Computed values

When the WC electrode on the HfO2/SiO2 bilayer (2.4 nm/0.7 nm) with 3 N at the O plane and 1 Sc at the cap plane is calculated with PBEsol interface line-up with HSE06 oxide band edges, the effective workfunction is 4.56 eV.